DFT results

Crystal  Method  Remark  Result
crystalline Hf3TiC4 in contact with amorphous ZrO2, with 4.5 interfacial O atoms per nm²  r2SCAN meta-GGA  a learned potential made the glass; this method failed its lab check  Φm,eff 3.324 eV
crystalline MoTi in contact with amorphous ZrO2, with 7 interfacial O atoms per nm²  r2SCAN meta-GGA  a learned potential made the glass; this method failed its lab check  Φm,eff 3.703 eV
largely disordered AlY on amorphous HfO2 with 4.5 O/nm² between them  r2SCAN meta-GGA  a learned potential made the glass; this method failed its lab check  Φm,eff 3.357 eV
W3Si in contact with amorphous HfO2  r2SCAN meta-GGA  a learned potential made the glass; this method failed a lab check: effective work function on HfO₂  Φm,eff 4.035 eV
Sn3W in contact with amorphous SiO2  r2SCAN meta-GGA  a learned potential made the glass  Φm,eff 4.232 eV; Φm,vac (separated metal slab) 4.267 eV; unrelaxed work of adhesion 0.035 J m⁻²
crystalline Rh3Zr in contact with amorphous HfO2  r2SCAN meta-GGA  a learned potential made the glass; this method failed its lab check  Φm,eff 4.366 eV
largely disordered MgZn in contact with amorphous Al2O3  r2SCAN meta-GGA  a learned potential made the glass; this method failed its lab check  Φm,eff 3.460 eV
crystalline Mo3HfC4 in contact with amorphous ZrO2, with 7 interfacial O atoms per nm²  r2SCAN meta-GGA  a learned potential made the glass; this method failed its lab check  Φm,eff 4.135 eV
crystalline AlTi in contact with amorphous HfO2, with 4.5 interfacial O atoms per nm²  r2SCAN meta-GGA  a learned potential made the glass; this method failed its lab check  Φm,eff 3.809 eV
crystalline Al3Ta in contact with amorphous Al2O3, with 7 interfacial O atoms per nm²  r2SCAN meta-GGA  a learned potential made the glass; this method failed its lab check  Φm,eff 3.661 eV
Lu3Ga on amorphous Al2O3  r2SCAN meta-GGA  a learned potential made the glass; this method failed a lab check: effective work function on HfO₂  Φm,eff 3.413 eV
Mn3Ca in contact with amorphous SiO2  r2SCAN meta-GGA  a learned potential made the glass  Φm,eff 2.968 eV; Φm,vac (separated metal slab) 2.572 eV; unrelaxed work of adhesion 2.170 J m⁻²
Rh in contact with amorphous ZrO2  r2SCAN meta-GGA  a learned potential made the glass; this method failed a lab check: effective work function on HfO₂  Φm,eff 4.763 eV
NiTa on amorphous Al2O3  r2SCAN meta-GGA  a learned potential made the glass; this method failed a lab check: effective work function on HfO₂  Φm,eff 3.975 eV
crystalline PtTa in contact with amorphous ZrO2, with 4.5 interfacial O atoms per nm²  r2SCAN meta-GGA  a learned potential made the glass; this method failed its lab check  Φm,eff 4.288 eV
crystalline W3NbC4 on amorphous ZrO2  r2SCAN meta-GGA  a learned potential made the glass; this method failed its lab check  Φm,eff 3.937 eV
Pt3Ta in contact with amorphous HfSiO4  r2SCAN meta-GGA  a learned potential made the glass; this method failed a lab check: effective work function on HfO₂  Φm,eff 4.916 eV
largely disordered Zn3Ir in contact with amorphous Al2O3, with 4.5 interfacial O atoms per nm²  r2SCAN meta-GGA  a learned potential made the glass; this method failed its lab check  Φm,eff 5.156 eV
Ca3Cr on amorphous SiO2  r2SCAN meta-GGA  a learned potential made the glass  Φm,eff 3.116 eV; Φm,vac (separated metal slab) 2.735 eV
crystalline IrRu on amorphous ZrO2 with 4.5 O/nm² between them  r2SCAN meta-GGA  a learned potential made the glass; this method failed its lab check  Φm,eff 5.258 eV
crystalline Zr3AlC4 on amorphous HfO2  r2SCAN meta-GGA  a learned potential made the glass; this method failed its lab check  Φm,eff 3.481 eV
crystalline Pt3Ta on amorphous HfSiO4 with 4.5 O/nm² between them  r2SCAN meta-GGA  a learned potential made the glass; this method failed its lab check  Φm,eff 5.796 eV
HfPt in contact with amorphous Al2O3  r2SCAN meta-GGA  a learned potential made the glass; this method failed a lab check: effective work function on HfO₂  Φm,eff 3.947 eV
crystalline Mo3WC4 on amorphous Al2O3 with 2 O/nm² between them  r2SCAN meta-GGA  a learned potential made the glass; this method failed its lab check  Φm,eff 4.965 eV
AgZn in contact with amorphous Al2O3  r2SCAN meta-GGA  a learned potential made the glass; this method failed a lab check: effective work function on HfO₂  Φm,eff 3.932 eV
GaW on amorphous HfSiO4  r2SCAN meta-GGA  a learned potential made the glass; this method failed a lab check: effective work function on HfO₂  Φm,eff 4.251 eV
crystalline MoTaC2 in contact with amorphous ZrO2  r2SCAN meta-GGA  a learned potential made the glass; this method failed its lab check  Φm,eff 4.094 eV
crystalline Ir3Zr in contact with amorphous ZrO2, with 7 interfacial O atoms per nm²  r2SCAN meta-GGA  a learned potential made the glass; this method failed its lab check  Φm,eff 4.742 eV
Be3Mo on amorphous Al2O3  r2SCAN meta-GGA  a learned potential made the glass; this method failed a lab check: effective work function on HfO₂  Φm,eff 3.813 eV
largely disordered LuZr in contact with amorphous HfO2, with 7 interfacial O atoms per nm²  r2SCAN meta-GGA  a learned potential made the glass; this method failed its lab check  Φm,eff 3.365 eV
crystalline Nb3YC4 in contact with amorphous HfSiO4, with 7 interfacial O atoms per nm²  r2SCAN meta-GGA  a learned potential made the glass; this method failed its lab check  Φm,eff 3.996 eV
CdTa in contact with amorphous HfO2  r2SCAN meta-GGA  a learned potential made the glass; this method failed a lab check: effective work function on HfO₂  Φm,eff 3.666 eV